DFT results

Pd5Ge (No. 65) / DFT (r2SCAN) / interband contribution to ε2 at 0.5 eV: 95 / interband contribution to ε2 at 0.75 eV: 62 / interband contribution to ε2 at 1 eV: 59 / interband contribution to ε2 at 1.25 eV: 40 / interband contribution to ε2 at 1.5 eV: 29 / interband contribution to ε2 at 2 eV: 18
LuGa2 (Imma) / DFT (r2SCAN) / interband contribution to ε2 at 3 eV: 20 / interband contribution to ε2 at 5 eV: 8.3